DFT results

PET-OMat-S (machine-learned potential) run on Zr3Co6Al2In (Immm) finished: bulk modulus B0 = 149 GPa